DFT results

Y3Ag2Ga (space group P-3m1)
functional: r2SCAN
mean Bader basin volume (Y): 17.2 Å³
mean Bader basin volume (Ag): 29.7 Å³
mean Bader basin volume (Ga): 30.5 Å³

Sr2Mg5Ag4 intermetallic (space group Immm, No. 71)
functional: r2SCAN
nearest neighbours (Mg–Ag): 2.77 Å
nearest neighbours (Sr–Ag): 3.14 Å

RbNbTeO6 (space group Imma)
functional: r2SCAN
hole mass (along b): 1.1 m_e
hole mass (along c): 5.4 m_e
hole mass (along a): 9.1 m_e

MnGa2Al6 (space group P-62m)
functional: r2SCAN
absorption of a small sphere in water (400 to 700 nm): 5.1 μm²/μm³
absorption of a small sphere in water (700 to 1350 nm): 2.2 μm²/μm³

Fr2LiCeBr6 (francium lithium cerium bromide) (space group Fm-3m, No. 225)
functional: r2SCAN+U
field gradient Vzz (Fr): 0.00 ×10²¹ V/m²
field gradient Vzz (Li): 0.00 ×10²¹ V/m²
field gradient Vzz (Ce): 0.00 ×10²¹ V/m²
field gradient Vzz (Br): 7.78 ×10²¹ V/m²
field gradient's asymmetry (Br): 0.00
quadrupole coupling size (Br): 58.1 MHz

Sr2YCu3O6 (strontium yttrium copper oxide) (space group P4/mmm, No. 123)
functional: r2SCAN+U
electrons per atom (filled shells, Y 4d): 1.2
band centre from the valence band top (filled shells, Y 4d): -3.60 eV
electrons per atom (filled shells, Cu 3d): 9.3
band centre from the valence band top (filled shells, Cu 3d): -3.27 eV
electrons per atom (filled shells, O 2p): 5.2
band centre from the valence band top (filled shells, O 2p): -2.77 eV

La3MgO (lanthanum magnesium oxide) (space group Pmmm, No. 47)
functional: r2SCAN+rVV10
permittivity at 633 nm (ε1): -9.2
permittivity at 633 nm (ε2): 16

RbS2AtO8 (space group C2/m, No. 12)
functional: r2SCAN
volume: 17.9 Å³/atom

W4Mo3 (space group C2/m)
functional: r2SCAN
volume: 15.8 Å³/atom

Mg5Ga2 (pentamagnesium digallide) (space group Ibam, No. 72)
functional: r2SCAN
colour CIELAB (L*): 90
colour CIELAB (a*): 1
colour CIELAB (b*): -1
colour CIELAB (C*): 2

CaY3In2 intermetallic (space group Pmma, No. 51)
functional: r2SCAN
net moment: 0.00 μB/atom

LaZrCu2 intermetallic (space group P4/mmm, No. 123)
functional: r2SCAN
unscreened plasma energy of free electrons: 4.90 eV
least unscreened plasma energy over polarisations: 4.48 eV
lowest plasmon: 12.53 eV
plasmonic quality −ε1/ε2 at 633 nm: 0.15
sunlight absorbed by an opaque piece: 41 %
daylight through a 10 nm film: 32 %